Simulation summary

crystal & space group & system & theory & remark & result \\
\hline
ordered Hf$_{0.5}$Zr$_{0.5}$Si & #26 & (010) surface, 5.3 Å film & DFT-PBE & - & mean distance to the closest neighbouring atom 2.567 Å; extent of the slab's atomic coordinates along the surface normal 4.222 Å; minimum atomic pair distance r$_{min}$ 2.424 Å \\
MoSiC2 & P63mc & neutral Cu interstitial, 32-atom cell, from the pure elements & MACE-MPA-0 (machine-learned potential) & - & E$_f$ 1.41 eV \\
Al$_2$CuNi & #123 & - & MACE-MPA-0 (machine-learned potential) & - & G$_{Hill}$ 50.85 GPa; isotropic Young's modulus in the Voigt–Reuss–Hill (VRH) scheme 136.8 GPa; C$_{11}$ 182.0 GPa; C$_{12}$ 128.7 GPa; C$_{13}$ 136.2 GPa; C$_{33}$ 162.5 GPa \\
α-titanium & #194 & substitutional Sc impurity (Sc$_{Ti}$), 1 in 36 & PBE+rVV10L & doubtful: it includes the strain energy of another functional's geometry & ΔE$_{sub}$ 0.23 eV \\